Simulation summary

A Ga atom (bonded to 4 O; 3.55 Å from the defect) at interstitial H (charge +1; as a hydroxyl; nearest metals Ga at 2.3 Å, Zn at 2.6 Å, In at 2.6 Å, Zn at 3.1 Å and Zn at 3.4 Å) in underdense amorphous InGaZnO₄ of density 5.24 g/cm³ was studied in HSE06 on r2SCAN geometries (remark: such values missed their lab check; a learned potential made the glass), where its nuclear quadrupole coupling constant C_Q of ⁷¹Ga equals 12.9 MHz.
Within LAK on r2SCAN geometries, a Ga atom (bonded to 4 O; 3.67 Å from the defect) at interstitial H (charge +1; as a hydroxyl; nearest metals Zn at 2.4 Å, Ga at 2.4 Å, In at 2.7 Å, Zn at 3.1 Å and In at 3.1 Å) in amorphous 1:3:2 indium-gallium-zinc oxide (remark: such values missed their lab check; a learned potential made the glass) is found to have a nuclear quadrupole coupling constant C_Q of ⁷¹Ga of 9.8 MHz.
Within r²SCAN, a Ga atom (bonded to 4 O; 3.18 Å from the defect) at an O vacancy holding one H (charge +1; as H on metal; the missing O was bonded to 2 In and 1 Ga; nearest metals Ga at 1.6 Å, In at 2.1 Å, In at 2.9 Å, In at 3.1 Å and Ga at 3.2 Å) in amorphous 4:2:3 indium-gallium-zinc oxide (remark: such values missed their lab check; a learned potential made the glass) is found to have a nuclear quadrupole coupling constant C_Q of ⁷¹Ga of 14.9 MHz and an electric field gradient asymmetry parameter of 0.70.
Within LAK on r2SCAN geometries, a Ga atom (bonded to 4 O; 3.30 Å from the defect) (the higher in coupling of 2 such) at an O vacancy (charge 0; the missing O was bonded to 1 Ga and 3 Zn; nearest metals Zn at 1.5 Å, Ga at 1.7 Å, Zn at 1.8 Å, Zn at 2.5 Å and Ga at 3.3 Å) in amorphous Ga-Zn oxide (Ga:Zn = 1:1) (remark: such values missed their lab check; a learned potential made the glass; the sign means little, as η is near 1) is found to have a nuclear quadrupole coupling constant C_Q of ⁷¹Ga of -19.9 MHz.
Within HSE06 on r2SCAN geometries, a Ga atom (bonded to 5 O; 3.68 Å from the defect) at an O vacancy holding two H (charge +2; as one H on metal and a hydroxyl; the missing O was bonded to 3 Ga; nearest metals Ga at 1.8 Å, Ga at 1.8 Å, Ga at 2.6 Å, Ga at 3.1 Å and Ga at 3.5 Å) in amorphous Ga₂O₃ (a-Ga₂O₃) (remark: such values missed their lab check; a learned potential made the glass) is found to have a nuclear quadrupole coupling constant C_Q of ⁷¹Ga of -17.8 MHz.
A Ga atom (bonded to 4 O; 3.92 Å from the defect) at an O vacancy holding one H (charge -1; as H on metal; the missing O was bonded to 3 Ga; nearest metals Ga at 1.6 Å, In at 1.8 Å, Ga at 2.1 Å, Ga at 3.1 Å and Ga at 3.4 Å) in a-InGaO (In:Ga = 1:5) was studied in HSE06 on r2SCAN geometries (remark: such values missed their lab check; a learned potential made the glass; metals trap two of the electrons, and in HSE06 such forms are almost never as stable as charge +1), where its nuclear quadrupole coupling constant C_Q of ⁷¹Ga equals 9.6 MHz.
A Ga atom (bonded to 4 O at 1.81 to 1.88 Å) (the lower in coupling of 2 such) in a-InGaO (In:Ga = 2:1) (no defects, quench #1) was studied in LAK on r2SCAN geometries (remark: such values missed their lab check; a learned potential made the glass), where its nuclear quadrupole coupling constant C_Q of ⁷¹Ga equals 16.9 MHz.
Within HSE06 on r2SCAN geometries, a Ga atom (bonded to 4 O; 2.33 Å from the defect) at interstitial H (charge -1; as a hydroxyl; nearest metals Ga at 2.3 Å, In at 2.7 Å, In at 2.7 Å, Zn at 3.1 Å and In at 3.2 Å) in amorphous 3:1:2 indium-gallium-zinc oxide (remark: such values missed their lab check; a learned potential made the glass; metals trap two of the electrons, and in HSE06 such forms are almost never as stable as charge +1; includes a lasting rearrangement of the glass) is found to have a nuclear quadrupole coupling constant C_Q of ⁷¹Ga of 17.1 MHz.
Within LAK on r2SCAN geometries, a Ga atom (bonded to 5 O at 1.83 to 2.20 Å) in a-InGaO (In:Ga = 1:1) (no defects, quench #3) (remark: such values missed their lab check; a learned potential made the glass) is found to have a nuclear quadrupole coupling constant C_Q of ⁷¹Ga of -17.8 MHz.
A Ga atom (bonded to 5 O at 1.87 to 2.04 Å) in amorphous 2:1:2 indium-gallium-zinc oxide (no defects, quench #2) was studied in r2SCAN with semicore states (remark: such values missed their lab check; a learned potential made the glass), where its nuclear quadrupole coupling constant C_Q of ⁷¹Ga equals 14.9 MHz.
Within r²SCAN, a Ga atom (bonded to 4 O; 3.84 Å from the defect) at interstitial H (charge -1; as H on metal; nearest metals Ga at 1.7 Å, Ga at 1.8 Å, Ga at 3.2 Å, Ga at 3.3 Å and Ga at 3.6 Å) in a-GaZnO (Ga:Zn = 2:1) (remark: such values missed their lab check; a learned potential made the glass; usually not the lowest form at this charge; includes a lasting rearrangement of the glass) is found to have a nuclear quadrupole coupling constant C_Q of ⁷¹Ga of -26.9 MHz and an electric field gradient asymmetry parameter of 0.78.
Within LAK on r2SCAN geometries, a Ga atom (bonded to 4 O; 3.05 Å from the defect) at interstitial H (charge -1; as H on metal; nearest metals Zn at 1.7 Å, Zn at 1.7 Å, Ga at 2.6 Å, Zn at 2.7 Å and Ga at 3.0 Å) in amorphous 1:3:6 indium-gallium-zinc oxide (remark: such values missed their lab check; a learned potential made the glass; usually not the lowest form at this charge) is found to have a nuclear quadrupole coupling constant C_Q of ⁷¹Ga of -22.3 MHz.
Within HSE06 on r2SCAN geometries, a Ga atom (bonded to 4 O; 2.45 Å from the defect) at interstitial H (charge -1; as a hydroxyl; nearest metals Ga at 2.5 Å, Zn at 2.8 Å, In at 2.9 Å, Ga at 3.0 Å and Zn at 3.3 Å) in amorphous In-Ga-Zn oxide (In:Ga:Zn = 1:1:2) (remark: such values missed their lab check; a learned potential made the glass; metals trap two of the electrons, and in HSE06 such forms are almost never as stable as charge +1; includes a lasting rearrangement of the glass) is found to have a nuclear quadrupole coupling constant C_Q of ⁷¹Ga of -16.8 MHz.
Within HSE06 on r2SCAN geometries, a Ga atom (bonded to 4 O; 3.35 Å from the defect) at interstitial H (charge -1; as H on metal; nearest metals In at 1.7 Å, Ga at 2.5 Å, Ga at 2.6 Å, Zn at 3.2 Å and Ga at 3.3 Å) in amorphous In-Ga-Zn oxide (In:Ga:Zn = 2:2:1) (remark: such values missed their lab check; a learned potential made the glass; usually not the lowest form at this charge; includes a lasting rearrangement of the glass) is found to have a nuclear quadrupole coupling constant C_Q of ⁷¹Ga of -15.1 MHz.